Simulation summary

formula, symmetry, case, functional, remark, result
heavily zinc-doped InAlP₂ (P-4m2) with 12.5% aluminum-site substitution (1.4×10²¹ cm⁻³), -, "ordered alloy, periodic array of neutral dopants, at the undoped r2SCAN lattice, no spin-orbit coupling", TASK on r2SCAN geometries, not checked against measurements, Fermi level below the valence band edge (undoped host with as many holes in rigid bands) 0.307 eV; density of states at the Fermi level (undoped host with as many holes in rigid bands) 9e+21 per eV per cm³
[WO₃(C₉H₆NO)(OH)]²⁻ anion in water, -, "octahedral, singlet, ligand bound by 1 phenolic O and 1 ring N; ligand, in any protonation state: 8-hydroxyquinolinate", B3LYP-D4/C-PCM with 12 explicit outer waters, -, mean bond length from W to the ligand's phenolic O 2.163 Å; mean bond length from W to the ligand's ring N 2.357 Å; mean bond length from W to oxo 1.792 Å; mean bond length from W to hydroxide 2.078 Å; number of hydrogen bonds donated to the outer waters 1; number of hydrogen bonds accepted from the outer waters 8
diamond cubic silicon, -, "Taᵢ center, charge +2, 3 unpaired electrons", HSE06 (partly with r2SCAN force constants) + T-matrix, not checked against measurements; leaves out scattering by the defect's spin or reorientation, "lowest resonant phonon-scattering frequency (sharp or broad, from the scattering phase shifts) 5.2 THz"
beta-silicon carbide, -, "Co_Si center, net spin 1 μB at charge 0 and 2 μB at charge -1, in a metastable form at charge -1", HSE, -, transition level above valence band (0/-1) 1.38 eV; transition level below conduction band (0/-1) 0.85 eV
bare (001) surface of monoclinic HfO₂, -, "surface Hf atom (bonded to 4 O, and to N of the adsorbate; 0.8 Å below the adsorbate-free surface's top heavy atom) beside intact adsorbed HfCp(NMe2)3, coverage 0.95 per nm²", HSE06 ΔSCF on r2SCAN+rVV10 geometries, "its lab check passed, but had no case like this; the surface is metastable, as it has a lower form; partly dissociated, with a bond stretched by over 18%; a bond of the surface opens; less sure, as electrons probably drifted into a level that the hole pulls down; less sure for a transition metal in a compound", core-level Hf 4f7/2 binding-energy shift (relative to the substrate's own line) -0.07 eV
"Al(C₂H₅)I₂* → Al(C₂H₅)I* + I*, Al/Cu-terminated θ-CuAl₂(101)", -, -, r2SCAN+rVV10//rev-vdW-DF2, this method puts whole depositions too far uphill, reaction energy (each species adsorbed separately) -0.12 eV
amorphous In-Ga-Zn oxide (In:Ga:Zn = 3:2:1), -, "O atom (bonded to 2 In, 1 Ga and 1 Zn; 3.36 Å from the defect) at interstitial H (charge +1; as a hydroxyl; nearest metals Ga at 2.4 Å, Zn at 2.4 Å, Zn at 2.6 Å, In at 2.6 Å and In at 2.7 Å)", r²SCAN, "not checked against measurements; a learned potential made the glass; without the cell's charged background, about 0.2 eV higher per unit of positive charge; with the core hole its sign may differ", initial-state O 1s binding-energy shift (relative to its element's mean in the defect-free film) -0.08 eV; initial-state O 1s binding-energy shift (relative to the same atom without the defect) 0.22 eV
zinc-blende GaP, F-43m, "Tc on Ga's site, charge 0, atom: P with 1 Tc at 2.29 Å and 3 Ga at 2.38 Å, 2.3 Å from the defect", r2SCAN ΔSCF, "such values missed their lab check, which had only other elements; one k-point can split like atoms by about 0.3 eV", core-level P 2p binding-energy shift (relative to the perfect crystal) 0.00 eV; initial-state part of the P 2p shift (relative to the perfect crystal) 0.06 eV; final-state (screening) part of the P 2p shift (relative to the perfect crystal) -0.06 eV
bare Cu(100) surface, -, "ordered monolayer of the thiol C11H22S (R-SH → RS* + ½ H2, R = undec-10-enyl)", optB88-vdW on rev-vdW-DF2 geometries, this kind of calculation missed its lab check; without the metal adatoms that real thiolates bind, "packing density with the lowest energy per molecule (out of 3.94, 4.51 and 5.26) 3.94 molecules/nm²"
"hydroxylated MgO(111), with 13.1 bridging OH per nm²", -, "recoil ejection of Mg from the surface, kick along the outward normal to the Mg atom, which has 6 Mg-O bonds to the surface and lies 2.02 Å below the highest atom, 0.91 nm² cell at 0 K", r²SCAN, on a coarse k-mesh that may miss the band edges, calculated band gap of the slab (before the kick) 3.22 eV
amorphous Si₃N₄ with surface densities of 4.3 F per nm² and 4.3 NH per nm², -, "O atom (bonded to N of the surface) of reacted O3 (split into O (on N) and O2 (on Si)), coverage 0.86 per nm²", r2SCAN ΔSCF on r2SCAN+rVV10 geometries, "not checked against measurements; one small patch, and a learned potential made the glass; the surface is metastable, as it has a lower form; other products may be lower", initial-state part of the O 1s shift (relative to O bonded to O in gaseous O3) -1.59 eV
"w-Al₀.₆₇Sc₀.₃₃N(0001) capacitor (Pt(111) electrodes, shorted, V = 0)", -, "8 cation planes thick, ordered alloy with zigzag chains of the rarer cation, fcc Pt strained to fit the film, abrupt single-domain model, with Al in place of the metal of the electrode's first plane at its top interface, polarized away from the top interface", PBEsol on r2SCAN+rVV10 geometries, the same calculation in HSE06 missed its lab check; an electrode reconstructed, electron barrier (interface that the polarization points away from) 1.80 eV; electron barrier (interface that the polarization points toward) 1.86 eV; hole barrier (interface that the polarization points away from) 1.05 eV; hole barrier (interface that the polarization points toward) 0.99 eV
non-crystalline In–Ga–Zn oxide with [In]:[Ga]:[Zn] = 1:1:2, -, "O atom (bonded to 1 Ga and 2 Zn; 3.16 Å from the defect) at an O vacancy (charge +2; the missing O was bonded to 1 In, 1 Ga and 1 Zn; nearest metals In at 2.2 Å, Ga at 2.3 Å, Zn at 2.4 Å, Zn at 3.2 Å and Zn at 3.3 Å)", r²SCAN, "not checked against measurements; a learned potential made the glass; without the cell's charged background, about 0.2 eV higher per unit of positive charge; with the core hole its sign may differ", initial-state O 1s binding-energy shift (relative to its element's mean in the defect-free film) -0.41 eV; initial-state O 1s binding-energy shift (relative to the same atom without the defect) -0.12 eV
α-alumina, R3̄c, "nearest-neighbor Zr_Al–N_O pair, charge -1, spin 1/2, about C1 symmetry, nucleus: N with 3 Al at 1.83 to 1.92 Å and 1 Zr at 2.06 Å, part of the defect, 2.06 Å from the atom with the most spin", HSE, -, principal ¹⁴N hyperfine value (smallest in size) -1.01 MHz; principal ¹⁴N hyperfine value (middle in size) -1.69 MHz; principal ¹⁴N hyperfine value (largest in size) -1.91 MHz; core-polarization part of the isotropic ¹⁴N hyperfine coupling 0.67 MHz
monoclinic zirconia, -, "Ir_Zr center, charge +2, spin 3/2, about C1 symmetry, nucleus: O with 1 Ir at 1.93 Å and 2 Zr at 2.14 Å, 1.93 Å from the atom with the most spin", PBEsol on HSE06 geometries, -, isotropic ¹⁷O hyperfine coupling a -2.82 MHz; axial ¹⁷O hyperfine coupling b (A∥ = a + 2b) -5.12 MHz; quadrupole coupling eQVzz/h of ¹⁷O -4.65 MHz; net spin on the atom (in its Voronoi cell) 0.135 electrons
transition state of the gas-phase ligand metathesis of ReF₆ with SiH(CH₃)₃ yielding ReHF₅ and SiF(CH₃)₃, -, doublet path, ωB97X-D3(BJ), -, Re-F distance (breaking bond) 1.98 Å; Re-F Mayer bond order (breaking bond) 0.67; Si-H distance (breaking bond) 1.65 Å; Si-H Mayer bond order (breaking bond) 0.38; Re-H distance (forming bond) 1.73 Å; Re-H Mayer bond order (forming bond) 0.54
wurtzite aluminum nitride, -, "nearest-neighbor Ti_Al–Sc_Al pair, charge 0, spin 1/2, about Cs symmetry, nucleus: Ti with 4 N at 1.96 to 2.04 Å, part of the defect and with the most spin", DD-PBE0 on HSE06 geometries, "transition-metal guests' couplings missed their lab check; the orbital term is left out, and may be large", axial ⁴⁷Ti hyperfine coupling b (A∥ = a + 2b) 13.3 MHz
"reactant-side complex (gas-phase ligand exchange, IrH₃F₃ + AlH₃ → IrH₄F₂ + AlH₂F)", -, quartet, PW6B95-D3(BJ)//ωB97X-D3(BJ), "not checked against measurements; a species has a lower, rearranged form; strong spin-orbit coupling is left out; a species is a high-lying quartet, not what would really form", enthalpy at 298 K relative to the separated reactants -275.9 kJ/mol
near-interface N_O in an a-HfO₂/a-InGaZn₄O₇ stack, -, "2.8 Å into the amorphous HfO2 from interface 2, at a site bonded to 3 Hf + 1 Zn, Fermi level at the VBM of amorphous InGaZn4O7, against N2 molecules and O2 molecules", HSE, one site in one model; not converged with the cell's size; not checked against measurements, formation energy (charge 0) 5.12 eV; formation energy (charge -1) 6.88 eV
tetragonal SrTiO3, I4/mcm, "Ni on Ti's site, charge -2, spin 1, about C4h symmetry, nucleus: Ti with 6 O at 1.82 to 2.05 Å, 3.85 Å from the atom with the most spin, mean of 6 alike", PBEsol on HSE06 geometries, some of the distortion may be the host's own, net spin on the atom (in its Voronoi cell) 0.010 electrons
zinc-blende InP, F-43m, "C on P's site next to O on P's site, charge 0, Cs symmetry, local vibrational mode: the highest of 6, mainly a stretch of In-C", HSE06 at r2SCAN's lattice, the structure may be metastable in r2SCAN, "harmonic wavenumber (64-site cell, one k-point) 585 cm-1"
non-crystalline In–Ga–Zn oxide with [In]:[Ga]:[Zn] = 1:3:2, -, "Ga atom (neighbours O at 1.84, 1.87, 1.89 and 2.09 Å; H at 1.77 Å; nearest metal Zn at 2.93 Å; 1.77 Å from the defect) at interstitial H (charge -1; as H on metal; nearest metals Ga at 1.8 Å, In at 1.9 Å, Ga at 3.1 Å, Ga at 3.3 Å and Ga at 3.3 Å)", r²SCAN, such values missed their lab check; a learned potential made the glass; usually not the lowest form at this charge; includes a lasting rearrangement of the glass, quadrupole coupling C_Q of ⁷¹Ga -18.2 MHz; field-gradient asymmetry η 0.42
HfSiO4, I41/amd, Er on Si's site, r2SCAN with HSE06 band edges + a polaron self-interaction correction, this method missed its lab check on levels, zero phonon line (electron capture at charge 0) 5.17 eV; relaxation energy (electron capture at charge 0) 1.52 eV; mean phonon energy (electron capture at charge 0) 84 meV; classical barrier to nonradiative capture (electron capture at charge 0) 2.20 eV; emission width at 300 K (electron capture at charge 0) 0.87 eV
osmium, P6₃/mmc, "F diffusing interstitially, in the slowest direction, within the (001) plane", RPBE + harmonic transition-state theory on rescaled r2SCAN geometries and vibrations, "not checked against measurements; most of the impurity would be trapped at vacancies, so a measured diffusivity would be lower; reaching this path from the most stable site may cost more", log10 of the diffusivity in m²/s (100 °C) -22.7; log10 of the diffusivity in m²/s (400 °C) -15.4; log10 of the diffusivity in m²/s (800 °C) -12.0; activation energy of diffusion (Arrhenius slope at 400 °C) 1.21 eV; log10 of the diffusion prefactor D0 in m²/s (400 °C) -6.3
distorted cubic TaN(100) without adsorbates, -, "N atom (bonded to H, C and Si, and to Ta of the surface; one of 2 alike) of intact adsorbed SiH2(NHtBu)2, coverage 0.65 per nm²", r2SCAN+rVV10, "the thin slab distorts; the surface is metastable, as it has a lower form", bond length N-H 1.02 Å; bond length N-C 1.51 Å; bond length N-Si 1.80 Å; bond length N-Ta (to the surface) 2.44 Å; height above the adsorbate-free surface's top heavy atom 1.7 Å
Q³ α-cristobalite SiO₂(101) surface (4.9 SiOH nm⁻²), -, "band of the Si-O stretch of O bonded to Hf and Si (mixed with the Hf-O stretch of O bonded to Hf and Si; one mode per cell) at the reacting site after the step O-H* + HfI4 → O-HfI3* + HI, 1.6 nm² cell", r2SCAN+rVV10, such values missed their lab check in r2SCAN+rVV10; the product may have lower forms, harmonic wavenumber 1019 cm-1; harmonic wavenumber with D in place of H 1021 cm-1
amorphous In-Ga oxide (In:Ga = 1:1), -, "In atom (neighbours O at 2.17, 2.17, 2.20, 2.21, 2.22 and 2.30 Å; nearest metal Ga at 3.09 Å), defect-free, quenched sample 8", r²SCAN, not checked against measurements; a learned potential made the glass, initial-state In 1s binding-energy shift (relative to its element's mean in the defect-free film) -0.17 eV
beta-gallium oxide, C2/m, "nearest-neighbor Fe_Ga–C_O pair, charge +3, spin 2, on the Ga site with 6 O at a mean 2.00 Å and the O site with 3 Ga at a mean 1.87 Å, about Cs symmetry, nucleus: Ga with 3 O at 1.82 to 1.91 Å, 2.64 Å from the atom with the most spin, mean of 2 alike", DD-PBE0 on HSE06 geometries, the isotropic part lacks core polarization, isotropic ⁶⁹Ga hyperfine coupling a 2.81 MHz; axial ⁶⁹Ga hyperfine coupling b (A∥ = a + 2b) 1.56 MHz
AbbA CbA-stacked HfSSe/GaSe heterobilayer with HfSSe on top (S-Hf-Se from the bottom), -, "sites lettered from the bottom, anions in capitals, strained to a common lattice", HSE06 on r2SCAN+rVV10 geometries, not checked against measurements, calculated band gap 1.5 eV
"surface step NH₃* + Br* → NH₂* + HBr* on the Si/Ti-terminated (131) surface of C54 TiSi₂, indexed with a < b < c", -, -, harmonic transition-state theory on RPBE//rev-vdW-DF2, -, "log10 of the forward rate constant in s⁻¹ (200 °C, per site at unit coverages) -11.9; log10 of the forward rate constant in s⁻¹ (300 °C, per site at unit coverages) -7.8; log10 of the forward rate constant in s⁻¹ (400 °C, per site at unit coverages) -5.0; log10 of the backward rate constant in s⁻¹ (300 °C, per site at unit coverages) 8.2"
AlH(CH₃)₂* dissociation to Al(CH₃)₂* and H* on the Al/Rh-terminated RhAl(110) surface with 15.8 preadsorbed Rh atoms per nm², -, 1.01 nm² cell, rev-vdW-DF2, this method missed its lab check on clean surfaces' barriers; a bond is so stretched that an adsorbate may be little more than its pieces; a pose with a barely broken bond is lower; an adsorbed state may be short-lived; it may split as it lands; the top lies below the separated reactants or products, activation barrier from the adsorbed reactant 0.03 eV
hafnium diboride, P6/mmm, vanadium diffusing interstitially, PBEsol on r2SCAN geometries, not checked against measurements, "migration barrier (within the (001) plane) 1.05 eV; migration barrier (in all three dimensions) 1.16 eV; energy of the true interstitial above the lowest form, where it takes a host atom's site 0.39 eV; migration barrier as a true interstitial, never resting on a host atom's site 0.66 eV"